Calculated properties

Formula & Space group & System & Method & Remark & Result \\
\hline
Cd2RbKF6 & Fm-3m & - & PET-MAD-S 1.6 (machine-learned potential) & doubtful: the cell and its end members may not have kept one structure & alloy formation enthalpy from the Pm-3m parent compounds RbCdF3 and KCdF3 0.686 meV/atom \\
Pd13Si2 (010) & P-1 & 12.0 Å film & HSE06 hybrid DFT & doubtful: it includes the strain energy of another functional's geometry & surface energy σ 1.4 J/m² \\